Computed values

Compound & Case & Functional & Remark & Energy of adsorption (negative = exothermic) [eV] & Formation energy referenced to solid Cu and gas-phase CH₄, H₂O, PH₃ and H₂ [eV] \\
\hline
Cu(P(CH3)3)(acac) adsorbed on Al/Cu-terminated θ-CuAl2(101) & acac: acetylacetonate & optB88-vdW//rev-vdW-DF2 & the same calculation in rev-vdW-DF2 missed its lab check; some starts fell apart, so it may be short-lived & -2.86 & 3.97 \\